At the hybrid DFT (HSE06) level, the (111) surface of RhIn2 in Fm-3m (7.2 Å film) (remark: doubtful: it includes the strain energy of another functional's geometry) shows a γ$_{surf}$ of 0.93 J m-2.

According to DFT-PBEsol, the (11-20) surface of CoWP2 in P63/mmc (6.5 Å film) has a γ$_{surf}$ of 2.54 J m-2.

According to HSE12s, a (110)-oriented NbMo$_{3}$ surface in Fm$\bar{3}$m, #225 (11.2 Å film) (remark: doubtful: it includes the strain energy of another functional's geometry) has a γ$_{surf}$ of 3.20 J m-2.

At the DFT (r2SCAN) level, the (010) surface of Cd3S2Te in Imm2 (12.8 Å film) shows a γ$_{surf}$ of 0.45 J m-2.